[PBEsol] CaO in Fm-3m, in tension along [110], other stresses relaxed (remark: the same calculation in r2SCAN missed its lab check; in r2SCAN an instability sets in before the peak): ideal tensile strength (first maximum of the true stress) = 24.5 GPa
[RPBE] InN in P63mc, #186, wurtzite-type, stretched along [0001] with transverse and shear stresses relaxed to zero (remark: the same calculation in r2SCAN missed its lab check): ideal tensile strength (first maximum of the true stress) = 18.2 GPa